First-principles data

one-shot HSE06 on r2SCAN+rVV10 orbitals and geometries run on free-standing (110) slab of tetragonal (P42/nmc) ZrO2 with 6 cation layers, H2O adsorbed on both surfaces at 2 per 26 Å² each, indexed to lattice parameters 3.6, 3.6 and 5.2 Å (remark: not checked against measurements) finished: relative energy ΔE taking the bulk m-phase (P21/c) and isolated H2O at 0 K as zero = 66.0 meV per cation, energy of the uncleaved crystal above the bulk monoclinic phase (space group P21/c) = 96.6 meV per cation
PBEsol on r2SCAN+rVV10 geometries run on free-standing Hf0.5Zr0.5O2 slab (parent phase: monoclinic P21/c, orientation: (110), cation layers: 8), Hf and Zr on alternating planes, each surface covered with 3 H2O per 38 Å² cell (remark: not checked against measurements) finished: relative energy ΔE taking the bulk m-phase (P21/c) and isolated H2O at 0 K as zero = -107.5 meV per cation, energy of the uncleaved crystal above the bulk monoclinic phase (space group P21/c) = 0.1 meV per cation
r2SCAN+rVV10 run on free-standing HfO2 slab (parent phase: monoclinic P21/c, orientation: (010), cation layers: 6), H2O uptake: 2 per 26 Å² per face (remark: not checked against measurements) finished: relative energy ΔE taking the bulk m-phase (P21/c) and isolated H2O at 0 K as zero = -48.4 meV per cation